V₃AuCu (I4mm)
functional: r2SCAN
basal-plane ρe-ph at 300 K: 45.32 micro-ohm cm
ρc (phonon-limited, 300 K): 72.89 micro-ohm cm
e-ph coupling constant: 0.624
electronic MFP λe (T = 300 K): 2.467 nm

BaMg2O3 (Immm), -1.5% biaxial strain in the (010) plane
functional: PBEsol
distance from magnesium to the furthest atom in its first coordination sphere: 2.127 Å
lattice strain Δd/d0 of the (010) planes: 1.123 %

PdAl₄Si (R3̄m)
functional: PBEsol
heat of formation: -0.31 eV/atom

γ-tellurium(IV) oxide
functional: r2SCAN
static dielectric constant ε0: 15.2
experimental value: TeO2 (P41212): static permittivity 23.4 (single crystal, 298 K)